| Crystal | Space group | Case | Method | Remark | Common logarithm of the vacancy content per matrix atom that puts half of the Ar in Ar–vacancy complexes at 100 °C | Common logarithm of the vacancy content per matrix atom that puts half of the Ar in Ar–vacancy complexes at 400 °C | Common logarithm of the vacancy content per matrix atom that puts half of the Ar in Ar–vacancy complexes at 800 °C |
|---|---|---|---|---|---|---|---|
| molybdenum mononitride | Pnma, orthorhombic | Ar at a vacancy trap on the N sublattice | r2SCAN | not checked against measurements; the small cell strains the interstitial, raising its energy | -55.0 | -30.5 | -19.1 |